At the rev-vdW-DF2 level, the band of the bend of OH bonded to Si (mixed with the C-C stretch of CH3 bonded to C; the lower in wavenumber of 2 such; 2 modes per cell) at the reacting site after the step O-SiMe3* + SiH2(NEt2)2 → O-SiH2(NEt2)* + SiMe3(NEt2) (earlier: SiMe3(NMe2) binds at O-H and loses NMe2 as HNMe2) on OH-terminated α-cristobalite SiO<sub>2</sub>(101) with 4.9 single Si-OH groups per nm² (1.6 nm² supercell) (remark: such values missed their lab check in r2SCAN+rVV10; the product may have lower forms) shows an intensity-weighted harmonic frequency ΣI_iω_i/ΣI_i of 1019 cm^-1.